First-principles data

r²SCAN gives an O_i^{0} center in BaZn2Si2 (I4/mmm) (periodic cell with 25 atoms) a DOS within ~0.4 eV of EF of 0.211 states/eV per atom. r2SCAN+rVV10 gives ZnCo3Te4O12 (P-1) (remark: not the ground state) a total magnetic moment per atom of 0.5 Bohr magnetons per atom. GGA-PBEsol predicts that a Cu_Ni^{0} center in NiCuAl3 (P3m1) (vs. pure elements, 30 atoms/cell) has a formation energy E_f of 1.2 eV. GGA-PBEsol predicts that the AuSnSbTe3 (010) surface (P2_1/m) (4.3 Å thin film) has a mean nearest-neighbour distance of 2.754 Å, a slab thickness between the outermost nuclei of 3.128 Å and a min. internuclear distance of 2.668 Å. PET-OMAD-S (machine-learned potential) predicts that Zr2PtSi2 (Immm) has a mean atomic volume of 17 Å³/atom. r²SCAN predicts that the (110) surface of Pd4NiAl5 (P4/mmm) (8.5 Å film) has a surface energy γ of 1.4 J/m^2. r2SCAN+D3(BJ)-ATM predicts that a neutral O interstitial in Ba3Ru4Ga4 (I-42m) (33-atom cell, from the pure elements) (remark: doubtful: it includes the strain energy of another functional's geometry) has a formation energy E_f of -2.8 eV. N12 gives MgLaNi2P2 (P-3m1) (remark: doubtful: it includes the strain energy of another functional's geometry) a formation enthalpy of -1.0 eV/atom. HSE06 predicts that a Ga_Hf^{0} center (site 2 of 2) in Hf4GaAsN2 (P-6m2) (periodic cell with 32 atoms) has a DOS within ~0.4 eV of EF of 0.274 states/eV per atom. r2SCAN+D3(BJ) gives ZrTeS2 (Pm) a mean atomic volume of 24 Å³/atom. LDA gives the InBiTe2 (11-20) surface (R3m) (13.1 Å thin film) a theoretical minimum direct band gap of 0.730 eV. r2SCAN+rVV10 predicts that a Mn_V^{0} center in Ti3VMn4 (P4/mmm) (periodic cell with 32 atoms) (remark: doubtful: the average over energy may be far from the value at the Fermi level itself, and can even change the other way) has a DOS within ~0.4 eV of EF of 0.912 states/eV per atom. PET-OMAD-S (machine-learned potential) gives Ta substituting for W (site 1 of 2) in W2Ru5Co (Amm2) (1 in 8) a substitution energy of -0.5 eV. OFR2 predicts that a V_Nb^{0} center in HfTa2Nb2C5 (R-3m) (periodic cell with 40 atoms) has a DOS within ~0.4 eV of EF of 0.289 states/eV per atom. GGA-PBEsol predicts that the Ag2CdSiS3Te (010) surface (Cm) (11.8 Å thin film) has a theoretical minimum direct band gap of 1.509 eV. HSE06 predicts that Hf3GaC (Cmcm) has a DOS within ~0.4 eV of EF of 0.406 states/eV per atom.